rock-salt sodium bromide [No. 225], +1% strain applied along the [110] axis; PBEsol; lowest zone-center optical phonon frequency (negative if imaginary) 134.1 cm^-1
RbCdAs [No. 129], using the KCdAs cell parameters; PBEsol; computed direct gap Eg,dir 0.386 eV
Zr2Co2Sn [Cmmm]; r2SCAN (remark: without LO-TO splitting); top zone-centre optical mode 233 cm^-1
thallium phosphide (TlP) [No. 87], external pressure of 1 GPa; PBEsol; DOS near EF (about ±0.2 eV) 0.317 states/eV per atom
LaPd2Ga [P63/mmc], on the lattice of ScPd2Ga; PBEsol; intrinsic resistivity at 300 K 16.1 μΩ cm
P₂Te [No. 11]; BEEF-vdW; DOS near EF (about ±0.2 eV) 0.066 states/eV per atom
Sn₃C₃Si₂ [No. 156]; HSE06; computed band gap 0.00 eV
Ra₂SrS₃ [No. 71]; PET-MAD-S 1.6 (machine-learned potential) (remark: without LO-TO splitting); top zone-centre optical mode 221 cm^-1
YAu₂Ge₂ [No. 139], using the YPd₂Ge₂ cell parameters; LDA (VWN); computed band gap 0.00 eV
Cd₄MgSe₅ [No. 166]; PBEsol; C33 109.9 GPa; C44 36.26 GPa; Poisson's ratio νH in the Hill approximation 0.294; vL (polycrystal) 4.170 km/s; S-wave velocity of the polycrystalline material 2.253 km/s; elastic Debye temperature θD 267.6 K
RbLiGeF6 [P312], +3.6% shear strain between [0001] and [1-100]; HSE06; computed band gap 8.71 eV
ZrNiCuAl [P-3m1]; HSE06; C33 236.9 GPa; C44 62.44 GPa; Poisson's ratio νH in the Hill approximation 0.287; vL (polycrystal) 5.946 km/s; S-wave velocity of the polycrystalline material 3.248 km/s; elastic Debye temperature θD 437.8 K
RbTlHfF6 [P312]; PET-MAD-S 1.6 (machine-learned potential); lowest zone-center optical phonon frequency (negative if imaginary) -42.37 cm^-1
In3AlP3Sb [Cm]; PET-OMat-S+D3(BJ) (machine-learned potential); formation energy per atom -0.18 eV/atom
Mn₃Ga₂Al [No. 65], [010], [001] shear strain component = +1.5%; PET-OMat-S (machine-learned potential); lowest zone-center optical phonon frequency (negative if imaginary) 147.9 cm^-1
Nb₆RhPt [No. 200]; PBEsol; bulk modulus B0 222 GPa